r2SCAN predicts that W substituting for Si at the (101) twin boundary in MnP-type NiSi (one solute atom per 1.01 nm²) (remark: not checked against measurements) has a segregation energy at the most stable site, relative to a substitutional site in bulk NiSi (negative = favorable segregation) of -1.39 eV. RPBE predicts that Pnma NiSi(010) ∥ TaN(0001) (WC-type, Ta-terminated) coincidence interface with Al on an Si site (solute coverage 1 atom per 1.42 nm², 5:19 coincidence cell, 7.4° rotation, TaN strained 3.5% and -3%) (remark: not checked against measurements; an idealized interface, with no sites tried inside the TaN) has a segregation energy at the most stable site, relative to a substitutional site in bulk NiSi (negative = favorable segregation) of -0.15 eV.